DFT results

formula	functional	remark	energy at the step's foot relative to the terrace [eV]
a single Ru adatom at an A step (with a square microfacet), with In in every third site of its edge, of Ru(0001)	RPBE	the adatom is metastable, as it's lower once it enters or rearranges the surface; the added element's arrangement is assumed	-0.970
one adsorbed Ir atom at an A-type step (square microfacet) of Ir(111) with an alternating Ir–Mg step edge	PBEsol	the adatom is metastable, as it's lower once it enters or rearranges the surface; the added element's arrangement is assumed	-1.455
isolated Cu adatom at an Ta-alloyed B-type step edge on Cu(111) (Ta in alternate edge sites)	RPBE	the adatom is metastable, as it's lower once it enters or rearranges the surface; the added element's arrangement is assumed	-0.773
a single Mo adatom at a close-packed step, with Co in every second site of its edge, of Mo(110)	RPBE	the added element's arrangement is assumed	-0.431
isolated Co adatom on Al(111) at an A step (square microfacet)	PBEsol	the adatom is metastable, as it's lower once it enters or rearranges the surface	-1.523
a single Rh adatom at a B step (with a triangular microfacet), with Ge in every second site of its edge, of Rh(111)	PBEsol	the adatom is metastable, as it's lower once it enters or rearranges the surface; the added element's arrangement is assumed	-0.986